a vacant Al site on the Al/Ru-terminated (110) facet of Ru$_{2}$Al$_{3}$ (structure type Os$_{2}$Al$_{3}$) (ideal cut) was studied in PBEsol + transition-state theory with r2SCAN vibrations (remark: the same calculation in r2SCAN missed its lab check on pure metals' adatoms; its lowest form is Ru vacancy plus Ru on Al's site; this ideal face wouldn't be stable in equilibrium; uses lower magnetic states in which it wasn't relaxed), where its log₁₀(D$_{⊥}$ / cm² s⁻¹) of the defect at 300 °C, perpendicular to [$\bar{1}$10] equals -15.6, its log10 [δ_sD_s (cm³/s)] across [$\bar{1}$10], 100 °C, stoichiometric compound equals -51.8, its log10 [δ_sD_s (cm³/s)] across [$\bar{1}$10], 300 °C, stoichiometric compound equals -36.7 and its log10 [δ_sD_s (cm³/s)] across [$\bar{1}$10], 400 °C, stoichiometric compound equals -32.5.